Simulation summary

Boltzmann equation in r2SCAN, with Al's mass set to 69.7 run on trigonal AlSiO3 (P-31m, #162), temperature: 300, grain: 20, mass of: Al, mass: 69.7 finished: share of the lattice thermal conductivity that is tunnelling between modes at 300 K by the Boltzmann equation in r2SCAN, with one element's mass changed = 1.00 %, share of the heat-carrying phonons' scattering that is by four-phonon collisions at 300 K by the Boltzmann equation in r2SCAN, with one element's mass changed = 2.0 %, free path beyond which half of the heat is carried at 300 K by the Boltzmann equation in r2SCAN, with one element's mass changed = 253.6 nm, lattice thermal conductivity along a at 300 K by the Boltzmann equation in r2SCAN, with one element's mass changed = 47.87 W/(m K), lattice thermal conductivity along b at 300 K by the Boltzmann equation in r2SCAN, with one element's mass changed = 47.87 W/(m K), lattice thermal conductivity along c at 300 K by the Boltzmann equation in r2SCAN, with one element's mass changed = 41.61 W/(m K)
Boltzmann equation in r2SCAN, with Au's mass set to 64 run on orthorhombic KAuSe (Cmcm, #63), temperature: 300, mass of: Au, mass: 64.0 finished: share of the lattice thermal conductivity that is tunnelling between modes at 300 K by the Boltzmann equation in r2SCAN, with one element's mass changed = 13.68 %, share of the heat-carrying phonons' scattering that is by four-phonon collisions at 300 K by the Boltzmann equation in r2SCAN, with one element's mass changed = 31.5 %, free path beyond which half of the heat is carried at 300 K by the Boltzmann equation in r2SCAN, with one element's mass changed = 5.1 nm, lattice thermal conductivity along a at 300 K by the Boltzmann equation in r2SCAN, with one element's mass changed = 1.40 W/(m K), lattice thermal conductivity along b at 300 K by the Boltzmann equation in r2SCAN, with one element's mass changed = 0.50 W/(m K), lattice thermal conductivity along c at 300 K by the Boltzmann equation in r2SCAN, with one element's mass changed = 0.58 W/(m K)
Boltzmann equation in r2SCAN, with Hg's mass set to 112.4 run on monoclinic HgBe2Te3 (Cc, #9), temperature: 300, mass of: Hg, mass: 112.4 finished: share of the lattice thermal conductivity that is tunnelling between modes at 300 K by the Boltzmann equation in r2SCAN, with one element's mass changed = 2.42 %, share of the heat-carrying phonons' scattering that is by four-phonon collisions at 300 K by the Boltzmann equation in r2SCAN, with one element's mass changed = 13.1 %, free path beyond which half of the heat is carried at 300 K by the Boltzmann equation in r2SCAN, with one element's mass changed = 197.4 nm, lattice thermal conductivity along a at 300 K by the Boltzmann equation in r2SCAN, with one element's mass changed = 4.30 W/(m K), lattice thermal conductivity along b at 300 K by the Boltzmann equation in r2SCAN, with one element's mass changed = 3.97 W/(m K), lattice thermal conductivity along c at 300 K by the Boltzmann equation in r2SCAN, with one element's mass changed = 4.15 W/(m K)
Boltzmann equation in r2SCAN, with Ca's mass set to 200.6 run on beta-CaB4O7, temperature: 300, mass of: Ca, mass: 200.6 finished: share of the lattice thermal conductivity that is tunnelling between modes at 300 K by the Boltzmann equation in r2SCAN, with one element's mass changed = 4.73 %, share of the heat-carrying phonons' scattering that is by four-phonon collisions at 300 K by the Boltzmann equation in r2SCAN, with one element's mass changed = 10.0 %, free path beyond which half of the heat is carried at 300 K by the Boltzmann equation in r2SCAN, with one element's mass changed = 10.0 nm, lattice thermal conductivity along a at 300 K by the Boltzmann equation in r2SCAN, with one element's mass changed = 7.00 W/(m K), lattice thermal conductivity along b at 300 K by the Boltzmann equation in r2SCAN, with one element's mass changed = 10.30 W/(m K), lattice thermal conductivity along c at 300 K by the Boltzmann equation in r2SCAN, with one element's mass changed = 10.46 W/(m K)
Boltzmann equation in r2SCAN+D4, with Se's mass set to 127.6 run on orthorhombic SiSe (Cmc21, #36), temperature: 300, mass of: Se, mass: 127.6 finished: share of the lattice thermal conductivity that is tunnelling between modes at 300 K by the Boltzmann equation in r2SCAN, with one element's mass changed = 0.52 %, share of the heat-carrying phonons' scattering that is by four-phonon collisions at 300 K by the Boltzmann equation in r2SCAN, with one element's mass changed = 14.4 %, free path beyond which half of the heat is carried at 300 K by the Boltzmann equation in r2SCAN, with one element's mass changed = 20.1 nm, lattice thermal conductivity along a at 300 K by the Boltzmann equation in r2SCAN, with one element's mass changed = 12.50 W/(m K), lattice thermal conductivity along b at 300 K by the Boltzmann equation in r2SCAN, with one element's mass changed = 0.97 W/(m K), lattice thermal conductivity along c at 300 K by the Boltzmann equation in r2SCAN, with one element's mass changed = 12.47 W/(m K)
Boltzmann equation in r2SCAN, with Pt's mass set to 28.1 run on CaPtO3 (Cmcm), temperature: 300, mass of: Pt, mass: 28.1 finished: share of the lattice thermal conductivity that is tunnelling between modes at 300 K by the Boltzmann equation in r2SCAN, with one element's mass changed = 1.19 %, share of the heat-carrying phonons' scattering that is by four-phonon collisions at 300 K by the Boltzmann equation in r2SCAN, with one element's mass changed = 6.0 %, free path beyond which half of the heat is carried at 300 K by the Boltzmann equation in r2SCAN, with one element's mass changed = 27.1 nm, lattice thermal conductivity along a at 300 K by the Boltzmann equation in r2SCAN, with one element's mass changed = 40.60 W/(m K), lattice thermal conductivity along b at 300 K by the Boltzmann equation in r2SCAN, with one element's mass changed = 14.42 W/(m K), lattice thermal conductivity along c at 300 K by the Boltzmann equation in r2SCAN, with one element's mass changed = 21.39 W/(m K)
Boltzmann equation in r2SCAN+rVV10, with Zn's mass set to 200.6 run on orthorhombic Cd2ZnSe3 (Imm2, #44), temperature: 300, mass of: Zn, mass: 200.6 finished: share of the lattice thermal conductivity that is tunnelling between modes at 300 K by the Boltzmann equation in r2SCAN, with one element's mass changed = 1.52 %, share of the heat-carrying phonons' scattering that is by four-phonon collisions at 300 K by the Boltzmann equation in r2SCAN, with one element's mass changed = 33.1 %, free path beyond which half of the heat is carried at 300 K by the Boltzmann equation in r2SCAN, with one element's mass changed = 138.5 nm, lattice thermal conductivity along a at 300 K by the Boltzmann equation in r2SCAN, with one element's mass changed = 6.26 W/(m K), lattice thermal conductivity along b at 300 K by the Boltzmann equation in r2SCAN, with one element's mass changed = 5.52 W/(m K), lattice thermal conductivity along c at 300 K by the Boltzmann equation in r2SCAN, with one element's mass changed = 5.48 W/(m K)
Boltzmann equation in r2SCAN, with Ga's mass set to 114.8 run on trigonal GaGeO3 (P-31m, #162), temperature: 300, mass of: Ga, mass: 114.8 finished: share of the lattice thermal conductivity that is tunnelling between modes at 300 K by the Boltzmann equation in r2SCAN, with one element's mass changed = 1.17 %, share of the heat-carrying phonons' scattering that is by four-phonon collisions at 300 K by the Boltzmann equation in r2SCAN, with one element's mass changed = 3.1 %, free path beyond which half of the heat is carried at 300 K by the Boltzmann equation in r2SCAN, with one element's mass changed = 295.3 nm, lattice thermal conductivity along a at 300 K by the Boltzmann equation in r2SCAN, with one element's mass changed = 36.01 W/(m K), lattice thermal conductivity along b at 300 K by the Boltzmann equation in r2SCAN, with one element's mass changed = 36.01 W/(m K), lattice thermal conductivity along c at 300 K by the Boltzmann equation in r2SCAN, with one element's mass changed = 18.41 W/(m K)
Boltzmann equation in r2SCAN, with Mg's mass set to 65.4 run on orthorhombic MgGeN2, temperature: 300, mass of: Mg, mass: 65.4 finished: share of the lattice thermal conductivity that is tunnelling between modes at 300 K by the Boltzmann equation in r2SCAN, with one element's mass changed = 0.00 %, share of the heat-carrying phonons' scattering that is by four-phonon collisions at 300 K by the Boltzmann equation in r2SCAN, with one element's mass changed = 3.0 %, free path beyond which half of the heat is carried at 300 K by the Boltzmann equation in r2SCAN, with one element's mass changed = 327.3 nm, lattice thermal conductivity along a at 300 K by the Boltzmann equation in r2SCAN, with one element's mass changed = 54.26 W/(m K), lattice thermal conductivity along b at 300 K by the Boltzmann equation in r2SCAN, with one element's mass changed = 56.06 W/(m K), lattice thermal conductivity along c at 300 K by the Boltzmann equation in r2SCAN, with one element's mass changed = 57.71 W/(m K)
Boltzmann equation in r2SCAN+rVV10, with Sb's mass set to 74.9 run on rhombohedral ZnInSbTe (R3m, #160), temperature: 300, mass of: Sb, mass: 74.9 finished: share of the lattice thermal conductivity that is tunnelling between modes at 300 K by the Boltzmann equation in r2SCAN, with one element's mass changed = 0.70 %, share of the heat-carrying phonons' scattering that is by four-phonon collisions at 300 K by the Boltzmann equation in r2SCAN, with one element's mass changed = 21.6 %, free path beyond which half of the heat is carried at 300 K by the Boltzmann equation in r2SCAN, with one element's mass changed = 90.0 nm, lattice thermal conductivity along a at 300 K by the Boltzmann equation in r2SCAN, with one element's mass changed = 7.74 W/(m K), lattice thermal conductivity along b at 300 K by the Boltzmann equation in r2SCAN, with one element's mass changed = 7.74 W/(m K), lattice thermal conductivity along c at 300 K by the Boltzmann equation in r2SCAN, with one element's mass changed = 7.79 W/(m K)
Boltzmann equation in r2SCAN, with Cd's mass set to 200.6 run on Cd4Se3S (R3m), temperature: 300, mass of: Cd, mass: 200.6 finished: share of the lattice thermal conductivity that is tunnelling between modes at 300 K by the Boltzmann equation in r2SCAN, with one element's mass changed = 2.16 %, share of the heat-carrying phonons' scattering that is by four-phonon collisions at 300 K by the Boltzmann equation in r2SCAN, with one element's mass changed = 44.3 %, free path beyond which half of the heat is carried at 300 K by the Boltzmann equation in r2SCAN, with one element's mass changed = 101.3 nm, lattice thermal conductivity along a at 300 K by the Boltzmann equation in r2SCAN, with one element's mass changed = 5.24 W/(m K), lattice thermal conductivity along b at 300 K by the Boltzmann equation in r2SCAN, with one element's mass changed = 5.24 W/(m K), lattice thermal conductivity along c at 300 K by the Boltzmann equation in r2SCAN, with one element's mass changed = 5.31 W/(m K)
Boltzmann equation in r2SCAN+rVV10, with Bi's mass set to 74.9 run on tetragonal Al2BiSb (P-4m2, #115), temperature: 300, mass of: Bi, mass: 74.9 finished: share of the lattice thermal conductivity that is tunnelling between modes at 300 K by the Boltzmann equation in r2SCAN, with one element's mass changed = 0.00 %, share of the heat-carrying phonons' scattering that is by four-phonon collisions at 300 K by the Boltzmann equation in r2SCAN, with one element's mass changed = 20.0 %, free path beyond which half of the heat is carried at 300 K by the Boltzmann equation in r2SCAN, with one element's mass changed = 419.9 nm, lattice thermal conductivity along a at 300 K by the Boltzmann equation in r2SCAN, with one element's mass changed = 37.80 W/(m K), lattice thermal conductivity along b at 300 K by the Boltzmann equation in r2SCAN, with one element's mass changed = 37.80 W/(m K), lattice thermal conductivity along c at 300 K by the Boltzmann equation in r2SCAN, with one element's mass changed = 33.40 W/(m K)
Boltzmann equation in r2SCAN, with Zn's mass set to 24.3 run on orthorhombic Zn3MoN4 (Pmn21, #31), temperature: 300, grain: 20, mass of: Zn, mass: 24.3 finished: share of the lattice thermal conductivity that is tunnelling between modes at 300 K by the Boltzmann equation in r2SCAN, with one element's mass changed = 1.00 %, share of the heat-carrying phonons' scattering that is by four-phonon collisions at 300 K by the Boltzmann equation in r2SCAN, with one element's mass changed = 6.0 %, free path beyond which half of the heat is carried at 300 K by the Boltzmann equation in r2SCAN, with one element's mass changed = 300.2 nm, lattice thermal conductivity along a at 300 K by the Boltzmann equation in r2SCAN, with one element's mass changed = 46.60 W/(m K), lattice thermal conductivity along b at 300 K by the Boltzmann equation in r2SCAN, with one element's mass changed = 40.78 W/(m K), lattice thermal conductivity along c at 300 K by the Boltzmann equation in r2SCAN, with one element's mass changed = 47.99 W/(m K)
Boltzmann equation in r2SCAN, with Zn's mass set to 24.3 run on orthorhombic Cd2ZnS3 (Cmc21, #36), temperature: 300, mass of: Zn, mass: 24.3 finished: share of the lattice thermal conductivity that is tunnelling between modes at 300 K by the Boltzmann equation in r2SCAN, with one element's mass changed = 1.21 %, share of the heat-carrying phonons' scattering that is by four-phonon collisions at 300 K by the Boltzmann equation in r2SCAN, with one element's mass changed = 17.4 %, free path beyond which half of the heat is carried at 300 K by the Boltzmann equation in r2SCAN, with one element's mass changed = 236.4 nm, lattice thermal conductivity along a at 300 K by the Boltzmann equation in r2SCAN, with one element's mass changed = 6.27 W/(m K), lattice thermal conductivity along b at 300 K by the Boltzmann equation in r2SCAN, with one element's mass changed = 6.82 W/(m K), lattice thermal conductivity along c at 300 K by the Boltzmann equation in r2SCAN, with one element's mass changed = 7.38 W/(m K)